Mn₄HgPb [P6̄m2] by PBEsol (remark: not the ground state) → crystal density 10.66 g/cm^3, ⟨d_NN⟩ 2.635 Å, length of lattice vector a 4.534 Å, lattice constant c 5.494 Å, mean distance between the Mn site and its first-shell neighbors 2.813 Å
ScInAlN₃ [C2/m] by vdW-DF2 → heat of formation -1.01 eV per atom